DFT results

RPA@r2SCAN gives SiZrCN (R3m) an E_f of -0.46 eV/atom.
PET-OMAD-S (machine-learned potential) predicts that YAgSeS (P3m1) ((3,3) superlattice) has an E_f of -1.28 eV/atom.
r2SCAN meta-GGA predicts that Pt3ZnGa2 (P4/mmm) has an E_f of -0.55 eV/atom.
SOGGA predicts that Nb6CN5 (P-6m2) has an E_f of -1.21 eV/atom.
DFT-LDA gives Zr2Cu2GeSiP2 (P-4m2) (remark: doubtful: it includes the strain energy of another functional's geometry) an E_f of -0.79 eV/atom.
r2SCAN meta-GGA predicts that AlGa (Cm) has an E_f of 0.12 eV/atom.
GGA-PBEsol gives Fr2KAsH2F4 (I4/mmm) an E_f of -1.64 eV/atom.
GGA-PBEsol predicts that RaAuOF (P4/nmm) has an E_f of -1.75 eV/atom.
SevenNet-0 (machine-learned potential) gives ScPt2Ga4 (R-3m) an E_f of -0.77 eV/atom.
r2SCAN meta-GGA predicts that TiGe (P63/mmc) has an E_f of -0.55 eV/atom.
PET-OMAD-S+D3(BJ) (machine-learned potential) predicts that Cs4Na3LiSe4 (I-42m) has an E_f of -1.20 eV/atom.
optB88-vdW predicts that elpasolite Cs2KScCl6 has an E_f of -2.44 eV/atom.